DFT results

Compound	Symmetry	System	Method	Remark	Result
BiISr2	Imma	-	DFT-r2SCAN	-	hole effective mass mh* harmonically averaged over directions 0.272 m_0; energy relative to the ordered R-3m structure 32.59 meV atom⁻¹
HfMn2Nb	P4/mmm	-	SevenNet-0 (machine-learned potential)	without LO-TO splitting	top zone-centre optical mode 245 cm⁻¹
Sc4Co2Sn5	C2/m	on the lattice of Y4Co2Sn5	PBEsol+DMFT	-	largest persistent d-electron local moment in the paramagnet 0.311 Bohr magnetons; largest instantaneous d-shell magnetic moment 1.423 Bohr magnetons; effective mass enhancement 1.268
TaZrAl4	F-43m	-	SCAN	-	electronic density of states near the Fermi level (within about 0.2 eV) 0.417 states/eV per atom
Ag2Al5Cu2Ni	Cm	-	DFT-r2SCAN	-	heat of formation -0.2 eV atom⁻¹
Fe5NiPt4	Pmmm	(001) biaxial strain, ε = +2.4%	MACE-MPA-0 (machine-learned potential)	-	strain energy Es 16.32 meV atom⁻¹; average of the two in-plane principal stresses (tension taken as positive) 8.013 GPa
BCuTi	P-3m1	(0001) biaxial strain, ε = +3%	MS-PBEl	doubtful: the average over energy may be far from the value at the Fermi level itself, and can even change the other way	electronic density of states near the Fermi level (within about 0.2 eV) 0.413 states/eV per atom
AgAl4Cu2Ir	P3m1	-	DFT-r2SCAN	-	atomic volume 15 Å3/atom